Simulation summary

r²SCAN gives a neutral vacancy on the Sr sublattice (V<sub>Sr</sub>) in OPScSr (Pmc2<sub>1</sub>, No. 26) (cell size N<sub>atoms</sub> = 32) a largest shift of a host atom of 0.491 Å. r²SCAN predicts that a neutral native Zn interstitial (Zn<sub>i</sub>) in Hg<sub>2</sub>S<sub>3</sub>Se<sub>2</sub>Zn<sub>3</sub> (R3m, No. 160) (cell size N<sub>atoms</sub> = 40) has a largest shift of a host atom of 0.177 Å. r²SCAN gives neutral O in an interstitial position (O<sub>i</sub>) in calcium magnesium sulfide (Ca<sub>5</sub>MgS<sub>6</sub>) (C2/m, No. 12) (cell size N<sub>atoms</sub> = 36) a largest shift of a host atom of 0.489 Å. r²SCAN gives neutral B in an interstitial position (B<sub>i</sub>) in intermetallic V<sub>2</sub>Al (I4/mmm, No. 139) (cell size N<sub>atoms</sub> = 27) a largest shift of a host atom of 0.429 Å. r²SCAN gives a neutral native O interstitial (O<sub>i</sub>) in actinium oxide (Ac<sub>2</sub>O<sub>3</sub>) (P-3m1, No. 164) (cell size N<sub>atoms</sub> = 30) a largest shift of a host atom of 0.705 Å. r²SCAN predicts that neutral Ar in an interstitial position (Ar<sub>i</sub>) in manganese nickel selenide (MnNiSe<sub>2</sub>) (P-3m1, No. 164) (cell size N<sub>atoms</sub> = 36) (remark: doubtful) has a largest shift of a host atom of 3.014 Å. r²SCAN predicts that a neutral native Te interstitial (Te<sub>i</sub>) in Cd<sub>2</sub>SeTe (P-4m2, No. 115) (cell size N<sub>atoms</sub> = 32) has a largest shift of a host atom of 1.425 Å. r²SCAN predicts that neutral H in an interstitial position (H<sub>i</sub>) in trigonal BaSi<sub>2</sub> (cell size N<sub>atoms</sub> = 27) has a largest shift of a host atom of 0.159 Å. r²SCAN gives neutral Mn on the Al site (Mn<sub>Al</sub>) in intermetallic V<sub>3</sub>Mn<sub>2</sub>Al<sub>2</sub> (R-3m, No. 166) (cell size N<sub>atoms</sub> = 28) (remark: doubtful) a largest shift of a host atom of 0.072 Å. r²SCAN predicts that neutral O in an interstitial position (O<sub>i</sub>) in strontium platinum silicide (SrPt<sub>3</sub>Si<sub>2</sub>) (P6<sub>3</sub>/mmc, No. 194) (cell size N<sub>atoms</sub> = 36) has a largest shift of a host atom of 0.628 Å. r²SCAN gives a neutral vacancy on the Sc sublattice (V<sub>Sc</sub>) in intermetallic Y<sub>5</sub>ScAl<sub>4</sub> (P4/mmm, No. 123) (cell size N<sub>atoms</sub> = 40) a largest shift of a host atom of 0.167 Å. r²SCAN predicts that neutral Si on the Au site (Si<sub>Au</sub>) in barium gold indium silicide (BaAuIn<sub>2</sub>Si) (I4mm, No. 107) (cell size N<sub>atoms</sub> = 25) has a largest shift of a host atom of 0.082 Å. r²SCAN gives neutral H in an interstitial position (H<sub>i</sub>) in Ba<sub>6</sub>S<sub>5</sub>Te (C2/m, No. 12) (cell size N<sub>atoms</sub> = 36) a largest shift of a host atom of 0.086 Å. r²SCAN predicts that a neutral vacancy on the Zr sublattice (V<sub>Zr</sub>) (17-fold site) in BSn<sub>3</sub>Zr<sub>5</sub> (P6<sub>3</sub>/mcm, No. 193) (cell size N<sub>atoms</sub> = 36) has a largest shift of a host atom of 0.265 Å. GGA-PBEsol gives a neutral native Mn interstitial (Mn<sub>i</sub>) in rubidium manganese sulfide (Rb<sub>2</sub>Mn<sub>3</sub>S<sub>4</sub>) (C2/m, No. 12) (cell size N<sub>atoms</sub> = 36) (remark: not the ground state) a largest shift of a host atom of 0.283 Å. r²SCAN gives a neutral native Ca interstitial (Ca<sub>i</sub>) in intermetallic Ba<sub>5</sub>Ca (P4/mmm, No. 123) (cell size N<sub>atoms</sub> = 24) a largest shift of a host atom of 1.716 Å. r²SCAN predicts that neutral N in an interstitial position (N<sub>i</sub>) in vanadium manganese gallium carbide (VMnGaC) (P-3m1, No. 164) (cell size N<sub>atoms</sub> = 32) has a largest shift of a host atom of 0.190 Å. r²SCAN gives neutral O in an interstitial position (O<sub>i</sub>) in intermetallic ZrPd<sub>6</sub>Zn (P4/mmm, No. 123) (cell size N<sub>atoms</sub> = 32) a largest shift of a host atom of 0.203 Å. r²SCAN predicts that a neutral Ga vacancy (site 2 of 6) in Ga6N5As (Cm) (24-atom cell) has a largest shift of a host atom of 2.889 Å. r²SCAN gives a neutral native Ti interstitial (Ti<sub>i</sub>) in hafnium titanium aluminum carbide (HfTi<sub>5</sub>AlC<sub>3</sub>) (R3m, No. 160) (cell size N<sub>atoms</sub> = 40) a largest shift of a host atom of 0.292 Å. r²SCAN gives neutral Li in an interstitial position (Li<sub>i</sub>) in cesium sodium arsenide (Cs<sub>3</sub>Na<sub>3</sub>As<sub>2</sub>) (R-3m, No. 166) (cell size N<sub>atoms</sub> = 32) a largest shift of a host atom of 1.005 Å. r²SCAN gives a neutral native P interstitial (P<sub>i</sub>) in AlAs<sub>2</sub>In<sub>2</sub>P (P-3m1, No. 164) (cell size N<sub>atoms</sub> = 24) a largest shift of a host atom of 1.812 Å. r²SCAN gives neutral Cu in an interstitial position (Cu<sub>i</sub>) in MgS<sub>3</sub>Te<sub>2</sub>Zn<sub>4</sub> (Cm, No. 8) (cell size N<sub>atoms</sub> = 30) a largest shift of a host atom of 0.159 Å. r²SCAN gives a neutral Cu interstitial in GeSi13 (R3) (28-atom cell) a largest shift of a host atom of 0.070 Å. r²SCAN predicts that a neutral In interstitial in In7GaP7Sb (Cm) (32-atom cell) has a largest shift of a host atom of 1.474 Å. HSE06 gives a neutral vacancy on the O sublattice (V<sub>O</sub>) (site 2 of 4) in As<sub>2</sub>LiO<sub>7</sub>Sc (C2, No. 5) (cell size N<sub>atoms</sub> = 33) a largest shift of a host atom of 0.843 Å. r²SCAN gives neutral H in an interstitial position (H<sub>i</sub>) in strontium ruthenium cobalt oxide (SrRuCoO<sub>6</sub>) (P312, No. 149) (cell size N<sub>atoms</sub> = 27) a largest shift of a host atom of 0.210 Å. HSE06 gives a neutral N interstitial in ScAl5N6 (P3m1) (48-atom cell) a largest shift of a host atom of 0.659 Å. r²SCAN predicts that neutral H in an interstitial position (H<sub>i</sub>) in zirconium titanium oxide (Zr<sub>6</sub>Ti<sub>12</sub>O) (R-3m, No. 166) (cell size N<sub>atoms</sub> = 38) has a largest shift of a host atom of 0.036 Å. r²SCAN gives a neutral O vacancy (site 2 of 5) in CrPO5 (Cc) (28-atom cell) a largest shift of a host atom of 1.846 Å. r²SCAN gives a neutral native S interstitial (S<sub>i</sub>) in lanthanum gold sulfide (LaAuS<sub>2</sub>) (Pmma, No. 51) (cell size N<sub>atoms</sub> = 32) a largest shift of a host atom of 1.028 Å. r²SCAN predicts that a neutral vacancy on the Co sublattice (V<sub>Co</sub>) (site 1 of 4) in intermetallic TiWCo<sub>8</sub>Al<sub>2</sub> (P3m1, No. 156) (cell size N<sub>atoms</sub> = 36) has a largest shift of a host atom of 0.208 Å.